With r2SCAN ΔSCF on r2SCAN+rVV10 geometries, we obtain for a C atom (in CHCl2HfO2; bonded to H and 2 O) of the adsorbed product of the step O-HfCl3* + HCOOH → O-HfCl2(O2CH)* + HCl (earlier: HfCl4 binds at O-H and loses Cl as HCl) on α-cristobalite SiO₂(101) surface with 4.9 single silanol groups per nm² (coverage 0.61 × 10¹⁴ cm⁻²) (remark: its lab check passed, but had no case like this; the product may have lower forms; less sure, as electrons probably drifted into a level that the hole pulls down) a C 1s core-level binding energy (CLBE, from the surface's pre-adsorption vacuum level, aligned to one measured peak) of 295.11 eV.